Calculated properties

| Crystal | Case | Method | Remark | Result |
|---|---|---|---|---|
| bare (111)-oriented copper surface | ordered monolayer of the carboxylic acid C8H8O2 (R-COOH → RCOO* + ½ H2, R = benzyl) | r2SCAN+rVV10 on rev-vdW-DF2 geometries | this kind of calculation missed its lab check | packing density with the lowest energy per molecule among 3.64, 4.55 and 5.21 4.55 molecules/nm² |
| unfunctionalized RuAl(110) | ordered monolayer of the sulfonic acid C18H38O3S (R-SO3H → RSO3* + ½ H2, R = octadecyl) | rev-vdW-DF2 | this kind of calculation missed its lab check; r2SCAN+rVV10's magnetism here may be an artefact | molecular surface concentration (3.19 or 3.99, whichever has the lower energy per molecule) 3.99 molecules/nm² |
| bare (111)-oriented platinum surface | ordered monolayer of the phosphonic acid C6H6F9O3P (R-PO(OH)2 → RPO3H* + ½ H2, R = 1H,1H,2H,2H-perfluorohexyl) | rev-vdW-DF2 | this kind of calculation missed its lab check | packing density with the lowest energy per molecule among 2.5, 3 and 3.75 3.00 molecules/nm² |
| clean θ-TaN(0001) slab terminated in Ta | ordered monolayer of the amine C4H11N (R-NH2 → RNH2*, R = butyl) | BEEF-vdW on rev-vdW-DF2 geometries | this kind of calculation missed its lab check | packing density with the lowest energy per molecule among 3.84, 4.48 and 5.38 4.48 molecules/nm² |
| bare monoclinic HfO2(001) | ordered monolayer of the thiol C6HF5S (R-SH → RS* + H*, R = pentafluorophenyl, H* on a surface anion) | r2SCAN+rVV10 on rev-vdW-DF2 geometries | this kind of calculation missed its lab check; at one density or more, includes a rearrangement of the surface; at one density or more, the reference surface relaxed to a lower form | packing density with the lowest energy per molecule among 1.9, 2.53 and 3.79 1.90 molecules/nm² |
| bare (111)-oriented aluminum surface | ordered monolayer of the phosphonic acid C7H9O3P (R-PO(OH)2 → RPO3H* + ½ H2, R = benzyl) | rev-vdW-DF2 | this kind of calculation missed its lab check | packing density with the lowest energy per molecule among 3.63, 4.15 and 4.84 3.63 molecules/nm² |
| bare AlN(10-10) | ordered monolayer of the carboxylic acid C13H10O2 (R-COOH → RCOO* + H*, R = biphenyl-4-yl, H* on a surface anion) | r2SCAN+rVV10 on rev-vdW-DF2 geometries | this kind of calculation missed its lab check | packing density with the lowest energy per molecule among 2.59, 3.24 and 4.32 3.24 molecules/nm² |
| unfunctionalized GaN(10-10) | ordered monolayer of the phosphonic acid C2H7O3P (R-PO(OH)2 → RPO3H* + H*, R = ethyl, H* on a surface anion) | rev-vdW-DF2 | this kind of calculation missed its lab check; at one density or more, protons moved, so the layer isn't quite the equation's product | packing density with the lowest energy per molecule among 2.43, 3.04 and 4.06 3.04 molecules/nm² |
| bare (111)-oriented rhodium surface | ordered monolayer of the amine C18H39N (R-NH2 → RNH2*, R = octadecyl) | r2SCAN+rVV10 on rev-vdW-DF2 geometries | this kind of calculation missed its lab check | packing density with the lowest energy per molecule among 4.02, 4.6 and 5.36 4.02 molecules/nm² |
| bare rutile GeO2(110) | ordered monolayer of the alcohol C4H10O (R-OH → RO* + H*, R = butyl, H* on a surface anion) | BEEF-vdW on rev-vdW-DF2 geometries | this kind of calculation missed its lab check; sensitive to the slab's thickness; at one density or more, protons moved, so the layer isn't quite the equation's product | packing density with the lowest energy per molecule among 2.8, 3.74 and 4.2 2.80 molecules/nm² |
| bare (110)-oriented tantalum surface | ordered monolayer of the phosphonic acid C6H6F9O3P (R-PO(OH)2 → RPO3H* + ½ H2, R = 1H,1H,2H,2H-perfluorohexyl) | optB88-vdW on rev-vdW-DF2 geometries | this kind of calculation missed its lab check | packing density with the lowest energy per molecule among 2.61, 3.26 and 3.72 3.72 molecules/nm² |
| bare Ir(111) | ordered monolayer of the sulfonic acid C4H10O3S (R-SO3H → RSO3* + ½ H2, R = butyl) | optB88-vdW on rev-vdW-DF2 geometries | this kind of calculation missed its lab check | packing density with the lowest energy per molecule among 3.93, 4.49 and 5.24 3.93 molecules/nm² |
| unfunctionalized MgO(100) | ordered monolayer of the sulfonic acid C8H18O3S (R-SO3H → RSO3* + H*, R = octyl, H* on a surface anion) | BEEF-vdW on rev-vdW-DF2 geometries | this kind of calculation missed its lab check | packing density with the lowest energy per molecule among 3.25, 3.79 and 4.55 3.25 molecules/nm² |